## Sr3AuSn3 (P-1), neutral He interstitial, 28-atom cell
DFT-r2SCAN results
largest shift of a host atom: 0.064 Å